DFT results

Crystal, Symmetry, Case, Theory, Remark, Computed band gap Eg [eV]
cubic Br6 Po1 Rb2, "Fm-3m, cubic", -, HSE06 hybrid DFT, -, 3.37
rhombohedral lithium hafnium chloride (Li2HfCl6), "R-3, rhombohedral", "2D sheet, 3 layers", HSE06+D3, -, 5.63
trigonal Al1 Cl1 Hg1 S1, "P3m1, trigonal", -, r2SCAN meta-GGA, doubtful: it relaxed to a cell whose proportions differ from the given one's by over 8%, 1.78
Sc2NiAl, P4/mmm, "(110) surface, 4.5 Å film", HSEsol, -, 0.00